| Formula | System | Theory | Remark | Lower bound on log10 of the oxidized Cu:SiO$_2$ uptake-rate ratio at 150 °C | Lower bound on log10 of the oxidized Cu:SiO$_2$ uptake-rate ratio at 250 °C | log10(r$_{ox}$-Cu/r_SiO$_2$) upper bound (150 °C) | log10(r$_{ox}$-Cu/r_SiO$_2$) upper bound (250 °C) |
|---|---|---|---|---|---|---|---|
| Cu with native oxide, represented by Cu$_2$O(100) bearing 5.6 bridging OH/nm², compared to a-SiO$_2$ bearing 4.1 OH/nm² | initial uptake of tricarbonyl(trimethylenemethane)ruthenium after the inhibitor (dimethylamino)trimethylsilane (100 Pa; a full layer wherever it stays), precursor gas at 10 Pa | transition-state theory on rev-vdW-DF2//r2SCAN+rVV10 (no better than guessing on published processes) | this method missed its lab check on sticking probabilities; first steps on ideal surfaces, not a film's selectivity; one patch of a glass that a learned potential made; the limits are for a further step that takes 1 s or no time; the reference surface relaxed to a lower form; the slab has a lower form; this approach missed its lab check on selectivity; uptake on SiO2 is rough; uptake on oxidised Cu may be too low | -13.7 | -10.9 | -8.5 | -5.4 |